r2SCAN+rVV10 on rescaled r2SCAN geometries predicts that B trapped at a vacancy of N in tantalum(III) nitride (space group P-6m2, No. 187) (nearest neighbors of B: 6 Ta) (remark: not checked against measurements) has a binding energy of interstitial boron to the vacancy excluding ZPE (positive for attraction) of 7.76 eV and a vacancy trap binding energy for the boron interstitial (attraction positive, r2SCAN ZPVE included) of 7.75 eV.
RPBE on rescaled r2SCAN geometries gives B trapped at a vacancy of C in titanium(IV) carbide (space group Fm-3m, No. 225) (nearest neighbors of B: 6 Ti) (remark: not checked against measurements) a binding energy of interstitial boron to the vacancy excluding ZPE (positive for attraction) of 1.15 eV and a vacancy trap binding energy for the boron interstitial (attraction positive, r2SCAN ZPVE included) of 1.16 eV.
r2SCAN+rVV10 on rescaled r2SCAN geometries gives B trapped at a vacancy of Si in nickel monosilicide (space group Pnma, No. 62) (B with 6 Ni and 2 Si neighbors) (remark: not checked against measurements) a binding energy of interstitial boron to the vacancy excluding ZPE (positive for attraction) of 2.55 eV and a vacancy trap binding energy for the boron interstitial (attraction positive, r2SCAN ZPVE included) of 2.58 eV.
RPBE on rescaled r2SCAN geometries predicts that B trapped at a vacancy of Ru in ruthenium monoaluminide (space group Pm-3m, No. 221) (B coordinated by 7 Ru and 1 Al, one Al displaced from its lattice site onto the Ru sublattice) (remark: not checked against measurements) has a binding energy of interstitial boron to the vacancy excluding ZPE (positive for attraction) of 0.63 eV and a vacancy trap binding energy for the boron interstitial (attraction positive, r2SCAN ZPVE included) of 0.71 eV.
PBEsol on rescaled r2SCAN geometries predicts that B trapped at a vacancy of Al in cobalt monoaluminide (space group Pm-3m, No. 221) (B with 8 Co and 6 Al neighbors) (remark: not checked against measurements; run without spin, though r2SCAN would give the crystal moments) has a binding energy of interstitial boron to the vacancy excluding ZPE (positive for attraction) of 4.49 eV and a vacancy trap binding energy for the boron interstitial (attraction positive, r2SCAN ZPVE included) of 4.59 eV.
RPBE on rescaled r2SCAN geometries predicts that B trapped at a vacancy in aluminium (space group Fm-3m, No. 225) (nearest neighbors of B: 5 Al) (remark: not checked against measurements) has a binding energy of interstitial boron to the vacancy excluding ZPE (positive for attraction) of 0.09 eV and a vacancy trap binding energy for the boron interstitial (attraction positive, r2SCAN ZPVE included) of 0.10 eV.
PBEsol on rescaled r2SCAN geometries predicts that B trapped at a vacancy of Al in scandium trialuminide (space group Pm-3m, No. 221) (B with 4 Al and 4 Sc neighbors) (remark: not checked against measurements) has a binding energy of interstitial boron to the vacancy excluding ZPE (positive for attraction) of 0.87 eV and a vacancy trap binding energy for the boron interstitial (attraction positive, r2SCAN ZPVE included) of 0.95 eV.
DFT-r2SCAN gives B trapped at a vacancy of N in titanium(III) nitride (space group Fm-3m, No. 225) (nearest neighbors of B: 6 Ti) (remark: not checked against measurements) a binding energy of interstitial boron to the vacancy excluding ZPE (positive for attraction) of 5.83 eV and a binding energy Eb between the vacancy and the B interstitial (zero-point vibrations included, positive if binding is favourable) of 5.84 eV.
r2SCAN+rVV10 on rescaled r2SCAN geometries gives B trapped at a vacancy of W in WSi2 (space group I4/mmm) (B next to 4 Si and 3 W) (remark: not checked against measurements) a binding energy of interstitial boron to the vacancy excluding ZPE (positive for attraction) of 0.81 eV and a vacancy trap binding energy for the boron interstitial (attraction positive, r2SCAN ZPVE included) of 0.80 eV.
r2SCAN+rVV10 on rescaled r2SCAN geometries predicts that B trapped at a vacancy of Ta in tantalum(IV) carbide (space group Fm-3m, No. 225) (nearest neighbors of B: 3 C) (remark: not checked against measurements) has a binding energy of interstitial boron to the vacancy excluding ZPE (positive for attraction) of 3.29 eV and a vacancy trap binding energy for the boron interstitial (attraction positive, r2SCAN ZPVE included) of 3.31 eV.
DFT-r2SCAN predicts that B trapped at a vacancy in platinum (space group Fm-3m, No. 225) (nearest neighbors of B: 5 Pt) (remark: not checked against measurements; run without spin, though r2SCAN would give the crystal moments) has a binding energy of interstitial boron to the vacancy excluding ZPE (positive for attraction) of 0.21 eV and a binding energy Eb between the vacancy and the B interstitial (zero-point vibrations included, positive if binding is favourable) of 0.21 eV.
PBEsol on rescaled r2SCAN geometries gives B trapped at a vacancy in Ti (space group P63/mmc) (B next to 12 Ti) (remark: not checked against measurements) a binding energy of interstitial boron to the vacancy excluding ZPE (positive for attraction) of 1.34 eV and a vacancy trap binding energy for the boron interstitial (attraction positive, r2SCAN ZPVE included) of 1.41 eV.
r2SCAN+rVV10 on rescaled r2SCAN geometries gives B trapped at a vacancy of Cu in copper dialuminide (space group I4/mcm, No. 140) (B with 2 Cu and 8 Al neighbors) (remark: not checked against measurements) a binding energy of interstitial boron to the vacancy excluding ZPE (positive for attraction) of 0.71 eV and a vacancy trap binding energy for the boron interstitial (attraction positive, r2SCAN ZPVE included) of 0.76 eV.
DFT-r2SCAN gives B trapped at a vacancy of Rh in rhodium aluminide (space group Pm-3m, No. 221) (B with 8 Al and 6 Rh neighbors) (remark: not checked against measurements) a binding energy of interstitial boron to the vacancy excluding ZPE (positive for attraction) of 1.41 eV and a binding energy Eb between the vacancy and the B interstitial (zero-point vibrations included, positive if binding is favourable) of 1.50 eV.
r2SCAN+rVV10 on rescaled r2SCAN geometries predicts that B trapped at a vacancy of Ni in NiAl (space group Pm-3m) (B next to 8 Al and 6 Ni) (remark: not checked against measurements) has a binding energy of interstitial boron to the vacancy excluding ZPE (positive for attraction) of 1.41 eV and a vacancy trap binding energy for the boron interstitial (attraction positive, r2SCAN ZPVE included) of 1.49 eV.
PBEsol on rescaled r2SCAN geometries gives B trapped at a vacancy of Al in trinickel aluminide (space group Pm-3m, No. 221) (nearest neighbors of B: 8 Ni) (remark: not checked against measurements; run without spin, though r2SCAN would give the crystal moments) a binding energy of interstitial boron to the vacancy excluding ZPE (positive for attraction) of 0.62 eV and a vacancy trap binding energy for the boron interstitial (attraction positive, r2SCAN ZPVE included) of 0.70 eV.